At the rev-vdW-DF2 level, WO(N(CH3)2)* on W(110) shows a d_min(W_ads-W_surf) of 2.54 angstrom, a d_min(N–W), adsorbate N to surface W of 2.24 angstrom, a d_min(O–W), adsorbate O to surface W of 1.97 angstrom, a d(W–N) in the adsorbate of 2.14 angstrom, a d(C–N) in the adsorbate of 1.48 angstrom and a d(W–O) in the adsorbate of 1.90 angstrom.